Simulation summary

| Crystal | Space group | Method | Result |
|---|---|---|---|
| rhombohedral NiCoPd<sub>2</sub>Te<sub>6</sub> | No. 146 | r2SCAN | average Bader charge of Ni 0.20 e; average Bader charge of Co 0.26 e; average Bader charge of Pd -0.15 e; average Bader charge of Te -0.03 e |
| hexagonal CrCoP | No. 189 | r2SCAN | average Bader charge of Cr 1.00 e; average Bader charge of Co -0.03 e; average Bader charge of P -0.97 e |
| AuMgLiS2 | Pccm | r2SCAN | average Bader charge of Li 0.91 e; average Bader charge of Mg 1.68 e; average Bader charge of Au -0.15 e; average Bader charge of S -1.22 e |
| orthorhombic CaPdSi<sub>2</sub> | No. 71 | r2SCAN | average Bader charge of Ca 1.38 e; average Bader charge of Pd -1.14 e; average Bader charge of Si -0.12 e |
| triclinic Ca<sub>13</sub>Ir<sub>2</sub> | No. 2 | r2SCAN | average Bader charge of Ca 0.64 e; average Bader charge of Ir -3.92 e |
| orthorhombic SrB<sub>2</sub>S<sub>3</sub>O<sub>13</sub> | No. 62 | r2SCAN | average Bader charge of Sr 1.76 e; average Bader charge of B 2.45 e; average Bader charge of S 4.10 e; average Bader charge of O -1.46 e |
| orthorhombic Pa<sub>2</sub>BeB<sub>10</sub> | No. 55 | r2SCAN | average Bader charge of Pa 1.96 e; average Bader charge of Be 1.57 e; average Bader charge of B -0.55 e |
| monoclinic Sr<sub>5</sub>PtAg<sub>2</sub> | No. 15 | r2SCAN | average Bader charge of Sr 1.19 e; average Bader charge of Pt -2.12 e; average Bader charge of Ag -1.91 e |
| monoclinic C<sub>4</sub>H<sub>9</sub>ClO<sub>2</sub>S | No. 14 | r2SCAN+rVV10 | average Bader charge of C 0.29 e; average Bader charge of H 0.18 e; average Bader charge of O -1.24 e; average Bader charge of S 0.44 e; average Bader charge of Cl -0.76 e |
| monoclinic CaCo<sub>4</sub>O<sub>8</sub> | No. 12 | r2SCAN+U | average Bader charge of Ca 1.63 e; average Bader charge of Co 1.57 e; average Bader charge of O -0.99 e |
| monoclinic Tl<sub>3</sub>TbEr<sub>2</sub>Se<sub>6</sub> | No. 12 | r2SCAN+rVV10 | average Bader charge of Tl 0.58 e; average Bader charge of Tb 1.87 e; average Bader charge of Er 1.89 e; average Bader charge of Se -1.23 e |
| tetragonal Ni<sub>12</sub>GaGe<sub>3</sub> | No. 123 | r2SCAN | average Bader charge of Ni -0.09 e; average Bader charge of Ga 0.46 e; average Bader charge of Ge 0.22 e |
| orthorhombic ZnSn<sub>2</sub>O<sub>2</sub>(PO<sub>4</sub>)<sub>2</sub> | No. 43 | r2SCAN | average Bader charge of Zn 1.40 e; average Bader charge of Sn 2.68 e; average Bader charge of P 3.89 e; average Bader charge of O -1.45 e |
| C8H6O5Zn | Pca21 | r2SCAN+rVV10 | average Bader charge of Zn 1.39 e; average Bader charge of H 0.28 e; average Bader charge of C 0.41 e; average Bader charge of O -1.26 e |
| Y3Pd3Ga | C2/m | r2SCAN | average Bader charge of Y 1.66 e; average Bader charge of Pd -1.52 e; average Bader charge of Ga -0.42 e |
| monoclinic LuVF<sub>6</sub> | No. 12 | r2SCAN+U | average Bader charge of Lu 2.40 e; average Bader charge of V 2.17 e; average Bader charge of F -0.76 e |
| CeIr2Ge2 | P4/nmm | r2SCAN | average Bader charge of Ce 1.64 e; average Bader charge of Ir -1.11 e; average Bader charge of Ge 0.30 e |
| monoclinic BiHg<sub>4</sub>S<sub>2</sub>Cl<sub>5</sub> | No. 4 | r2SCAN+rVV10 | average Bader charge of Bi 1.76 e; average Bader charge of Hg 0.56 e; average Bader charge of S -0.40 e; average Bader charge of Cl -0.64 e |
| FeRh2Ir | I-4m2 | r2SCAN | average Bader charge of Fe 0.78 e; average Bader charge of Rh -0.15 e; average Bader charge of Ir -0.48 e |
| rhombohedral Cs<sub>2</sub>Ti<sub>2</sub>S<sub>9</sub> | No. 146 | r2SCAN+rVV10 | average Bader charge of Cs 0.84 e; average Bader charge of Ti 1.78 e; average Bader charge of S -0.58 e |
| orthorhombic TlHgAsS<sub>3</sub> | No. 64 | r2SCAN+rVV10 | average Bader charge of Tl 0.63 e; average Bader charge of Hg 0.60 e; average Bader charge of As 0.82 e; average Bader charge of S -0.68 e |
| Sr3Rh4Ga2 | C2/m | r2SCAN | average Bader charge of Sr 1.31 e; average Bader charge of Rh -1.01 e; average Bader charge of Ga 0.07 e |
| triclinic C<sub>7</sub>H<sub>7</sub>N<sub>13</sub>O<sub>7</sub> | No. 2 | r2SCAN+rVV10 | average Bader charge of C 1.03 e; average Bader charge of H 0.58 e; average Bader charge of O -0.62 e; average Bader charge of N -0.53 e |
| trigonal CdIBr | No. 156 | r2SCAN+rVV10 | average Bader charge of Cd 0.99 e; average Bader charge of I -0.43 e; average Bader charge of Br -0.56 e |
| rhombohedral Zr<sub>2</sub>Rh<sub>3</sub>In<sub>2</sub> | No. 166 | r2SCAN | average Bader charge of Zr 1.67 e; average Bader charge of Rh -1.27 e; average Bader charge of In 0.25 e |
| CaRuSb2 | P4/nmm | r2SCAN | average Bader charge of Ca 1.42 e; average Bader charge of Ru -0.59 e; average Bader charge of Sb -0.41 e |
| tetragonal V<sub>4</sub>SiSb<sub>2</sub> | No. 140 | r2SCAN | average Bader charge of V 0.80 e; average Bader charge of Si -1.24 e; average Bader charge of Sb -0.97 e |
| monoclinic germanium(II) bromide | No. 14 | r2SCAN+rVV10 | average Bader charge of Ge 1.00 e; average Bader charge of Br -0.50 e |
| orthorhombic Rb<sub>2</sub>B<sub>2</sub>S<sub>5</sub> | No. 62 | r2SCAN+rVV10 | average Bader charge of Rb 0.84 e; average Bader charge of B 1.77 e; average Bader charge of S -1.04 e |
| Na2BiInO4 | P2/m | r2SCAN | average Bader charge of Na 0.87 e; average Bader charge of Bi 1.80 e; average Bader charge of In 1.87 e; average Bader charge of O -1.35 e |
| triclinic KCuHg<sub>2</sub>Cl<sub>8</sub> | No. 2 | r2SCAN+rVV10 | average Bader charge of K 0.88 e; average Bader charge of Cu 1.05 e; average Bader charge of Hg 0.90 e; average Bader charge of Cl -0.47 e |
| orthorhombic Ti<sub>12</sub>In<sub>3</sub>Sn | No. 47 | r2SCAN | average Bader charge of Ti 0.58 e; average Bader charge of In -1.70 e; average Bader charge of Sn -1.84 e |